First-principles data

With r²SCAN, we obtain for Pt5 Zn3 (space group Cmmm, #65) a longest Pt–X distance (X = first-shell neighbor) of 2.829 Å.